Calculated properties

PtPdTe2S2 (P2/m) by rev-vdW-DF2 (remark: doubtful: it includes the strain energy of another functional's geometry) → energy of formation -0.34 eV per atom
Ni5Cu3Al4 (P3m1), at 15 GPa by DFT-PBEsol → lattice constant a 3.921 Å, lattice constant c 9.674 Å, density 7.633 g/cm³, mean distance to the nearest neighbour 2.376 Å, shortest distance from Al to its first shell of neighbours 2.348 Å, longest distance from Al to its first shell of neighbours 2.872 Å
BaCdF2Cl2 (R-3m), at the lattice parameters of BaHgF2Cl2 by DFT-PBEsol → calculated band gap 2.93 eV
MgSnS2, sheet by DFT-r2SCAN → mean electron mass 0.29 electron masses
SnGeSe2, sheet, +2.4% biaxial strain in its plane by HSEsol → calculated band gap 1.57 eV
TaVSe5 (I4mm) by DFT-r2SCAN → density of states within about 0.2 eV of the Fermi level 0.482 states/eV per atom, spin polarisation near the Fermi level 61.13 %, largest spin moment on one atom 1.270 μB
Th2PO2I (P4mm) by MACE-MPA-0 (machine-learned potential) → energy of formation -2.59 eV per atom
SrAl2ZrO6 (P4/mmm) by MACE-MPA-0+D3(BJ) (machine-learned potential) → elastic constant C44 141.7 GPa
ordered Ta0.6Nb0.4C (R-3m), uniaxially strained by +1% along [11-20] by DFT-PBEsol → mean transverse strain -0.236 %
titanium orthosilicate (P2) by HSE03 → calculated band gap 5.21 eV
VPd3Ni2SiGe2 (Pm) by DFT-PBEsol → volume 13.5 Å³ per atom
altaite (lead(II) telluride) by DFT (LDA) → calculated band gap 0.53 eV [experimental value: band gap = 0.29 eV (cubic, 300 K)]
mercuric telluride (F-43m), +3% [110]/[001] shear strain by DFT-PBEsol → energy relative to the unstrained cell 1.903 meV/atom, shear stress 0.608 GPa
ordered Sn0.4Ge0.2Si0.4 (R3m) by MACE-MPA-0 (machine-learned potential) → bulk modulus 56 GPa
RbCuCoF5 (Imma) by DFT-r2SCAN → largest spin moment on one atom 2.860 μB
HfS2, sheet, +3% biaxial strain in its plane by DFT-r2SCAN → electron affinity 4.92 eV